DFT results

We ran r²SCAN on interstitial C at the coincidence heterointerface joining Al-terminated θ-phase CuAl₂(001) to N-terminated WC-structured TaN(0001) (area per solute 1.08 nm², supercell with 3:15 surface cells, rotation angle 15°, in-plane strains in TaN of 0.1% and -3.7%) (remark: not checked against measurements; an idealized interface, with no sites tried inside the TaN) and found that its E_seg,min (bulk interstitial reference in CuAl₂, negative = bound) is -0.53 eV.